CaAlGe [Pnma] / DFT (r2SCAN) / optical absorption per unit volume of a small spherical particle in water between 400 and 700 nm 11 μm²/μm³ / optical absorption per unit volume of a small spherical particle in water between 700 and 1350 nm 6.4 μm²/μm³
Mg2ZrCo [P4mm] / DFT (r2SCAN) / optical absorption per unit volume of a small spherical particle in water between 400 and 700 nm 14 μm²/μm³ / optical absorption per unit volume of a small spherical particle in water between 700 and 1350 nm 5.6 μm²/μm³
Sr3Au4Si4 [Immm] / DFT (r2SCAN) / optical absorption per unit volume of a small spherical particle in water between 400 and 700 nm 26 μm²/μm³ / optical absorption per unit volume of a small spherical particle in water between 700 and 1350 nm 8.0 μm²/μm³
Sr2AgZn3 [Imm2] / DFT (r2SCAN) / optical absorption per unit volume of a small spherical particle in water between 400 and 700 nm 33 μm²/μm³ / optical absorption per unit volume of a small spherical particle in water between 700 and 1350 nm 6.9 μm²/μm³